{"compound": "ordered W0.375Mo0.625", "space_group": "Im-3m, #229", "system": "Fe_Mo (next to 8 Mo), site fraction 1/20", "method": "DFT-PBEsol", "substitution energy [eV]": 0.65}
{"compound": "LaCo2 intermetallic", "space_group": "Fd-3m, #227", "system": "Ni_Co, site fraction 1/16", "method": "DFT-PBEsol", "substitution energy [eV]": -0.49}
{"compound": "AsLa4S2Sn", "space_group": "P2/m, #10", "system": "Pb_As, site fraction 1/4", "method": "N12", "remark": "doubtful: it includes the strain energy of another functional's geometry", "substitution energy [eV]": 2.39}
{"compound": "K5AuBi2 intermetallic", "space_group": "R-3m, #166", "system": "Cs_K (next to 6 Bi and 8 K), site fraction 1/20", "method": "PET-OMat-S (machine-learned potential)", "substitution energy [eV]": 0.04}
{"compound": "D019 Ti3Sn", "space_group": "P63/mmc", "system": "Na substituting for Sn, 1 in 6", "method": "hybrid DFT (HSE06)", "substitution energy [eV]": 4.12}
{"compound": "Sn3Si2", "space_group": "Cm", "system": "Ge substituting for Si (next to 1 Si and 3 Sn), 1 in 12", "method": "hybrid DFT (HSE06)", "substitution energy [eV]": -0.17}
{"compound": "Al2BInP4", "space_group": "Amm2, #38", "system": "Be_B, site fraction 1/4", "method": "DFT (r2SCAN)", "substitution energy [eV]": -1.18}
{"compound": "CaIrAl4Si2 (calcium iridium aluminum silicide)", "space_group": "P4/mmm, #123", "system": "Pb_Si, site fraction 1/8", "method": "DFT-PBEsol", "substitution energy [eV]": 1.25}
{"compound": "D022 Al3V", "space_group": "I4/mmm, #139", "system": "Ir_V, site fraction 1/9", "method": "vdW-DF-cx", "remark": "doubtful: it includes the strain energy of another functional's geometry", "substitution energy [eV]": -0.26}
{"compound": "Al7AsP6", "space_group": "Imm2, #44", "system": "Si_Al (site 1 of 4), site fraction 1/14", "method": "MS-B86bl", "remark": "doubtful: it includes the strain energy of another functional's geometry", "substitution energy [eV]": 2.03}
{"compound": "TiCu2Al", "space_group": "Fm-3m", "system": "Hg substituting for Al, 1 in 8", "method": "DFT-PBEsol", "substitution energy [eV]": 0.82}
{"compound": "anti-CdI2-type Ti2O", "space_group": "P-3m1", "system": "P substituting for O, 1 in 9", "method": "r²SCAN+D3(BJ)", "substitution energy [eV]": 5.16}